Calculated properties

Cl-covered GaAs(110) at a coverage of 3.0 Cl atoms/nm², starting from the clean surface, 1.35 nm² slab cell by r2SCAN+rVV10 (remark: a rebuilt layer, which a real surface needn't reach; from a provisional projection) -> ⟨ICOHP⟩ of Cl–Ga bonds, added Cl bound to 2 Ga -3.82 eV, mean Cl-Ga bond order (ICOBI) for added Cl bonded to 2 Ga 0.53
the gas-phase dissociation SiH2(SH) → SiH2 + SH by PBE0-D3(BJ)//ωB97X-D3(BJ) (remark: not checked against measurements) -> ΔE_diss(0 K) 3.06 eV
Sb substituting for Si at the Σ5 (310)[001] symmetric tilt grain boundary in fluorite NiSi2, Si-site substitution, d = 1.1 Å from the GB plane, GB area per solute 0.92 nm² by DFT (r2SCAN) (remark: not checked against measurements) -> energy change on moving the solute from a substitutional site in bulk NiSi2 to the segregation site -1.10 eV
gas-phase Rh(CH2CHCH2)3 + Si2H6 ligand-exchange product complex before dissociation into RhH(CH2CHCH2)2 and CH2CHCH2SiH2SiH3, S = 0 by r2SCAN-D4//ωB97X-D3(BJ) (remark: not checked against measurements) -> H − H(separated reactants) at 298 K -21.7 kJ/mol
indium gallium zinc oxide in R3m, #160, chemically ordered configuration, orientation-averaged by PBEsol (partly with r2SCAN force constants) + Boltzmann transport (3- and 4-phonon scattering) (remark: not checked against measurements; the real, disordered material conducts heat much less well) -> lattice thermal conductivity κ_pure at room temperature (no phonon-isotope scattering) 23.7 W m⁻¹ K⁻¹
o-Hf0.5Zr0.5O2 (Pca2₁, polar) with 1.56% of O sites vacant and uncompensated, no applied stress, one SQS realization with cell contents Hf16Zr16O63 by r2SCAN+rVV10 (remark: not checked against measurements) -> a 5.249 Å, lattice constant b 5.040 Å, unit-cell parameter c 5.054 Å
NiAl in Pm-3m, Cr on Al's site by r2SCAN + defect scattering theory (remark: not checked against measurements) -> Δρ0/c in the dilute limit 6.08 μΩ cm per at.%
Y11Ni4In9 in Cmmm, r2SCAN structure, axes c < a < b by LAK + Boltzmann transport with a constant mean free path (remark: the same calculation in r2SCAN missed its lab check; the mean Hall coefficient's sign depends on the scattering that is assumed; so anisotropic that a polycrystal's value can lie far from the mean) -> ordinary RH at 295 K (H ∥ a, low-field limit, negative if electron-like) -6.15 ×10⁻¹⁰ m³/C, ordinary low-field Hall coefficient RH for B ∥ b at 295 K (negative for electrons) -3.99 ×10⁻¹⁰ m³/C, initial slope dρ_H/dB of the ordinary Hall resistivity at 295 K for B ∥ c (negative if electron-like) 19.9 ×10⁻¹⁰ m³/C, ordinary ⟨RH⟩ (295 K, B → 0, orientation average) 3.27 ×10⁻¹⁰ m³/C